Calculated properties

With PET-OMAD-S (machine-learned potential), we obtain for MgNb3 (#223) a lowest optical phonon frequency at Γ (imaginary shown as negative) of 85.36 cm^-1. When unstrained MgS (B1, Fm-3m) is measured, the refractive index is 2.271 (at 589 nm). When unstrained MgS (rock salt, Fm-3m) is measured, the electronic permittivity is 5.1. With PBEsol, we obtain for niningerite (MgS) (under biaxial strain of +2% in the (001) plane) a lowest optical phonon frequency at Γ (imaginary shown as negative) of 197.1 cm^-1, an orientationally averaged electronic relative permittivity εr,∞ of 5.535, an orientationally averaged refractive index in the long-wavelength limit of 2.353 and a birefringence (ne − no) of -0.016. Calculations on B2La (#139) with PET-OMat-S (machine-learned potential) yield a lowest optical phonon frequency at Γ (imaginary shown as negative) of 91.11 cm^-1. With EAM (force field), we obtain for CoFe3NiPt (#99) (remark: doubtful: it relaxed to a cell whose proportions differ from the given one's by over 8%) a lowest optical phonon frequency at Γ (imaginary shown as negative) of 108.2 cm^-1. With Tersoff (force field), we obtain for Ge3Si5 (Pmm2) (+3% biaxial strain in the (001) plane) a lowest optical phonon frequency at Γ (imaginary shown as negative) of 115.2 cm^-1. Calculations on Br2KTl (#164) with SevenNet-l3i5 (machine-learned potential) yield a lowest optical phonon frequency at Γ (imaginary shown as negative) of 32.02 cm^-1. With PET-OMAD-S (machine-learned potential), we obtain for ordered Hf0.5Ti0.5S2 (#65) a lowest optical phonon frequency at Γ (imaginary shown as negative) of 39.87 cm^-1. Calculations on AsBeLi (#129) (under biaxial strain of +2.25% in the (110) plane, other dimensions fixed) with PBE yield a lowest optical phonon frequency at Γ (imaginary shown as negative) of 106.4 cm^-1, an orientationally averaged electronic relative permittivity εr,∞ of 9.254 and an orientationally averaged refractive index in the long-wavelength limit of 3.042. With PET-OMAD-S+D3(BJ) (machine-learned potential), we obtain for BeF2 (#72) a lowest optical phonon frequency at Γ (imaginary shown as negative) of 100.4 cm^-1. With PBEsol, we obtain for Au2CaSi2 (#139) a lowest optical phonon frequency at Γ (imaginary shown as negative) of 55.60 cm^-1. With PBE, we obtain for AlRu (#123) (lattice fixed to that of RuNi) a lowest optical phonon frequency at Γ (imaginary shown as negative) of 265.5 cm^-1. Experimentally, unstrained HfSiO4 (phase not stated) has an electronic permittivity of 3.8. With PBE+D3(BJ), we obtain for HfSiO4 (F-43m) (-3.6% uniaxial strain along [111]) a lowest optical phonon frequency at Γ (imaginary shown as negative) of -65.37 cm^-1 and an orientationally averaged electronic relative permittivity εr,∞ of 2.249. Calculations on InBNAs (P3m1) with PBE yield a lowest optical phonon frequency at Γ (imaginary shown as negative) of 92.00 cm^-1. With MACE-MPA-0 (machine-learned potential), we obtain for half-Heusler CoSbTi (at a pressure of 2 GPa) a lowest optical phonon frequency at Γ (imaginary shown as negative) of 203.7 cm^-1. With PBE, we obtain for marcasite-type OsP2 (Pnnm) a lowest optical phonon frequency at Γ (imaginary shown as negative) of 151.9 cm^-1. With PBE, we obtain for ordered In0.5Ga0.5As0.5Sb0.5 (#160) (at a pressure of 2 GPa) a lowest optical phonon frequency at Γ (imaginary shown as negative) of 39.88 cm^-1. Calculations on ordered AuCl0.5I0.5 (#156) with PET-MAD-S 1.6 (machine-learned potential) yield a lowest optical phonon frequency at Γ (imaginary shown as negative) of -74.25 cm^-1. With MACE-MPA-0+D3(BJ) (machine-learned potential), we obtain for 1T-Se2Sn (under biaxial strain of -0.5% in the (0001) plane) a lowest optical phonon frequency at Γ (imaginary shown as negative) of 117.3 cm^-1. Calculations on ordered Mo0.5W0.5S2 (#187) (under biaxial strain of +2% in the (0001) plane, other dimensions fixed) with PBE+D3(BJ) yield a lowest optical phonon frequency at Γ (imaginary shown as negative) of 30.61 cm^-1. With PET-OMAD-S (machine-learned potential), we obtain for InN4Sc2Y (#25) a lowest optical phonon frequency at Γ (imaginary shown as negative) of 107.2 cm^-1. With PET-OMAD-S (machine-learned potential), we obtain for AgMo (#51) a lowest optical phonon frequency at Γ (imaginary shown as negative) of -56.76 cm^-1. With Stillinger-Weber (force field), we obtain for ordered Cd0.5Hg0.5Te (#115) (uniaxially strained by -2% along [100]) a lowest optical phonon frequency at Γ (imaginary shown as negative) of 63.17 cm^-1. Calculations on LaO3Y (#164) (under biaxial strain of +0.5% in the (10-10) plane) with r²SCAN yield a lowest optical phonon frequency at Γ (imaginary shown as negative) of 69.65 cm^-1. With GFN1-xTB (tight binding), we obtain for ordered Ge0.25Si0.75 (#156) (under biaxial strain of -1.2% in the (0001) plane) a lowest optical phonon frequency at Γ (imaginary shown as negative) of 75.21 cm^-1.